{"compound": "ordered Si1.5Ge0.5C", "space_group": "I-4m2, No. 119", "system": "ε_biax = -3% in the (100) plane", "method": "DFT-HSE06", "calculated energy gap [eV]": 0.00}
{"compound": "Zn3Ge3P3SbAs2", "space_group": "Cm, No. 8", "method": "SG4", "enthalpy of formation [eV/atom]": -0.08}
{"compound": "ordered Ga0.5Al0.5As", "space_group": "R-3m, No. 166", "method": "DFT-r2SCAN", "basal-plane resistivity scaling figure of merit (ρ_0λ) [10⁻¹⁶ Ω m²]": 10.39, "c-axis resistivity scaling figure of merit (ρ_0λ) [10⁻¹⁶ Ω m²]": 8.794}
{"compound": "AuAg3In2", "space_group": "Amm2, No. 38", "method": "N12", "density of states within about 0.2 eV of the Fermi energy [states/eV per atom]": 0.296}